Computed values

[r2SCAN] bcc W(001)/W(001) interface with 8.3 × 10¹⁴ N atoms/cm² between the two sides, bottom layer named first, in-plane close-packed directions parallel (remark: this method missed its lab check; an idealized interface; it has moments that may be an artifact): W_sep at the weakest cut = 4.74 J/m2
[r2SCAN] Σ41 (910)[001] symmetric tilt grain boundary in bcc Nb (remark: not checked against measurements; may depend on the cell's size): work of separation = 4.30 J/m2
[PBEsol] Σ5 (310)[001] symmetric tilt grain boundary in L12 Al3Sc (remark: not checked against measurements): work of separation = 2.48 J/m2
[RPBE] fcc Rh(111)/Rh(111) interface with 7.1 × 10¹⁴ B atoms/cm² between the two sides, sequence given from the bottom, parallel close-packed rows, twinned leads (remark: the same calculation in r2SCAN missed its lab check; an idealized interface): W_sep at the weakest cut = 3.27 J/m2
[RPBE] (112) twin boundary in C54-structured TiSi₂, taking a as the shortest and c as the longest cell axis (remark: not checked against measurements): work of separation = 2.68 J/m2
[RPBE] Σ5 (310)[001] symmetric tilt grain boundary in rock-salt TiN (remark: not checked against measurements): work of separation = 1.23 J/m2
[RPBE] the Σ11 (332)[1-10] symmetric tilt grain boundary in fcc Cu (remark: not checked against measurements): work of separation = 1.83 J/m2
[RPBE] Σ7 (0001) twist grain boundary in hcp Ru (remark: not checked against measurements): work of separation = 3.76 J/m2